Calculated properties

| Crystal | Space group | System | Theory | Remark | Result |
|---|---|---|---|---|---|
| F-covered α-cristobalite SiO2(101) (4.9 F atoms/nm²) | - | recoil ejection of O from the surface, kick 25° from the outward normal at a random open azimuth to the O atom, which has 2 O-Si bonds to the surface and lies 1.42 Å below the highest atom, 1.63 nm² cell at 0 K | DFT-r2SCAN | - | mean length of its O-Si bonds to the surface (before the kick) 1.61 Å; QTAIM charge of the kicked O atom prior to the kick -1.61 e; mean Bader charge ⟨q_Si⟩ of its bonding partners before the recoil 3.24 e |
| gallium phosphide (GaP) | - | point defect Si_Ga | r²SCAN with HSE06 band edges | this method missed its lab check | most positive stable charge state 1 e; lowest charge state that is stable 0.00 e |
| aluminum (Al) | Fm-3m | point defect O_i, P_H2O = P_H2 = 1 bar, solid solution only, compounds not considered | DFT-r2SCAN | this method missed its lab check on heats of solution; beyond the dilute limit, so only a formal value | common logarithm of the equilibrium O-to-host atom ratio in solid solution at 100 °C 15.0; common logarithm of the equilibrium O-to-host atom ratio in solid solution at 400 °C 7.5; common logarithm of the equilibrium O-to-host atom ratio in solid solution at 800 °C 4.2 |
| B in place of one Ti atom 4.2 Å below the Al-terminated γ-TiAl(110) surface | - | indices of the four-atom cell | rev-vdW-DF2 | - | Δz of B from the topmost clean-surface atoms (positive outward) -4.23 Å; shift of B from its lattice site 0.18 Å; shortest B–Ti distance 2.48 Å; shortest B–Al distance 2.68 Å; atoms-in-molecules (AIM) charge of boron -1.26 e; maximal displacement magnitude among host atoms 0.41 Å |
| layer of adsorbed SiH3 on Si/Ti-terminated C54-phase TiSi2(131) (lattice parameters a < b < c) | - | periodic surface cell of 1.11 square nanometres | rev-vdW-DF2 | at best metastable in rev-vdW-DF2 | work function at a coverage of 7.2 per nm² 4.61 eV; Δq_Bader per adsorbate (mean, negative for electron gain) at 7.2 nm⁻² -0.21 e |
| D0a MoNi3 | - | a < c < b | r²SCAN + Boltzmann transport with electron-phonon scattering | this method missed its lab check | phonon-limited electrical resistivity along a at 295 K 46.2 μΩ·cm; electrical resistivity due to phonon scattering at 295 K, current along b 9.87 μΩ·cm; electrical resistivity due to phonon scattering at 295 K, current along c 60.4 μΩ·cm; phonon-limited resistivity 3/Tr(σ) at 295 K 21.5 μΩ·cm; electron mean free path at 295 K, ρλ/ρ_ph 4.70 nm |
| O-site N dopant in amorphous InGaZnO (In/Ga/Zn = 2/1/2) | - | first coordination shell of the O site before defect formation: Ga 1.94 Å, Zn 1.98 Å, Zn 1.99 Å, In 2.22 Å | DFT-r2SCAN | a learned potential made the glass; not checked against measurements, and a related check on crystals missed; a single hole may be bound too weakly; one site in one model; includes a lasting rearrangement of the glass | (+1/0) thermodynamic transition level below the conduction band edge 0.43 eV; (0/-1) thermodynamic transition level below the conduction band edge 0.54 eV; (+1/0) thermodynamic transition level above the valence band edge 0.84 eV; (0/-1) thermodynamic transition level above the valence band edge 0.73 eV |
| isolated Ge⁰–Pb⁰ atom pair | - | lowest electronic state found, relative to the separated-atom limit | scalar-relativistic LDA | not checked against measurements | pair interaction energy at an interatomic distance of 0.8 Å 573.2 eV; pair interaction energy at an interatomic distance of 0.9 Å 350.1 eV; pair interaction energy at an interatomic distance of 1 Å 214.8 eV |
| gas-phase ion-pair formation e⁻ + GaCl2(OtBu) → GaCl2⁻ + OtBu⁺ (rearranged) + e⁻ | - | - | PBE0-D3(BJ)//ωB97X-D3(BJ) | not checked against measurements | thermochemical threshold at 0 K 6.48 eV |
| amorphous In-Ga oxide (In:Ga = 3:1) | - | In atom (bonded to 6 O; 3.05 Å from the defect) at interstitial H (charge +1; as a hydroxyl; nearest metals Ga at 2.3 Å, In at 2.6 Å, In at 2.8 Å, In at 3.0 Å and In at 3.0 Å) | DFT-r2SCAN | not checked against measurements; a learned potential made the glass; without the cell's charged background, about 0.2 eV higher per unit of positive charge; with the core hole its sign may differ | initial-state In 1s core-level binding energy shift relative to the In average in the defect-free film 0.26 eV; initial-state In 1s core-level binding energy shift relative to the same atom in the defect-free structure 0.12 eV |
| the reaction SiH3F* → SiH3* + F* on Mo(321) | - | - | RPBE//rev-vdW-DF2 | not checked against measurements | reaction energy for separately adsorbed reactants and products -0.85 eV |
| CHNH(ads) → HCN(ads) + H(ads) on CoSi(100) with mixed Co/Si termination | - | - | RPBE//rev-vdW-DF2 | not checked against measurements | reaction energy for separately adsorbed reactants and products 0.59 eV |
| isolated P⁰–V⁰ atom pair | - | lowest electronic state found, relative to the separated-atom limit | scalar-relativistic PBE0 | not checked against measurements | pair interaction energy at an interatomic distance of 1 Å 65.64 eV; pair interaction energy at an interatomic distance of 1.1 Å 40.77 eV; pair interaction energy at an interatomic distance of 1.2 Å 25.47 eV; pair interaction energy at an interatomic distance of 1.3 Å 15.76 eV; pair interaction energy at an interatomic distance of 1.4 Å 9.486 eV; pair interaction energy at an interatomic distance of 1.5 Å 4.832 eV |
| amorphous oxide of In and Zn in the atomic ratio 1:2 | - | In atom (bonded to 4 O at 2.03 to 2.10 Å), undefected host, quenched structure no. 2 | HSE06 on r²SCAN geometries | such values missed their lab check, which had only other elements; a learned potential made the glass | quadrupole coupling constant C_Q of ¹¹⁵In -212 MHz |
| an isolated pair of neutral Ar and Ta atoms | - | lowest electronic state found, relative to the separate atoms | scalar-relativistic PBE0 | not checked against measurements | pair interaction energy at an interatomic distance of 0.7 Å 574.8 eV; pair interaction energy at an interatomic distance of 0.8 Å 352.4 eV; pair interaction energy at an interatomic distance of 0.9 Å 220.1 eV |
| CFBr2 + I⁻ channel of DEA to gaseous CFBr2I | - | - | CCSD(T)//ωB97X-D3(BJ) | not checked against measurements | thermochemical threshold at 0 K -1.09 eV |